Computed values

Ta18W12TlIn5 [Pmm2] by r²SCAN => ΔH$_f$ -0.05 eV/atom